DFT results

Compound, Symmetry, Theory, Magnetic moment [μ_B/atom]
Tl2CaPaSe4, P2/m, r2SCAN+rVV10, 0.0
orthorhombic K2NaNp2O7, Cmc2_1, r²SCAN, 0.0
Ba8RhAu2, C2/m, r2SCAN+rVV10, 0.0
orthorhombic La4GeP2, Cmcm, r2SCAN+rVV10, 0.0